Crystal	Space group	Case	Functional	Result
monoclinic Sn3In2Ba3	P21/m	-	GAM	density of states within about 0.4 eV of the Fermi energy 0.550 states/eV per atom
BaZrO3	I4/mcm	H substituting for O (6-fold site), 1 in 24	r²SCAN	substitution energy 5.82 eV
monoclinic In2Sc3Te6	C2/m	-	r2SCAN+rVV10+SOC	density of states within about 0.4 eV of the Fermi energy 0.257 states/eV per atom
trigonal NbTaHf	P3m1	Ti at the Nb position, sublattice concentration 1/9	PBEsol	substitution energy 0.11 eV
SnGa2Mn2	-	(0001) film, roughly 15 angstroms thick, using the ordered phase's crystallographic axes, outermost gallium atoms replaced by lead	PBEsol	work function 4.12 eV
orthorhombic In8CoY2	Cmmm	Lu at the Y position, sublattice concentration 1/6	AM05	density of states within about 0.4 eV of the Fermi energy 0.420 states/eV per atom
tetragonal CoTa2	I4/mcm	Zr at the Ta position, sublattice concentration 1/16	TM	density of states within about 0.4 eV of the Fermi energy 0.940 states/eV per atom
monoclinic Hf3S2Se2Te2	C2	sheet, 2-layer stack	vdW-DF	ionization energy 5.32 eV